DFT results

trigonal CdZnSeTe [P3m1] | PBE | length of lattice vector a: 4.341 angstrom | lattice parameter c: 7.230 angstrom | theoretical density: 5.410 g cm⁻³ | avg. NN distance rNN: 2.633 angstrom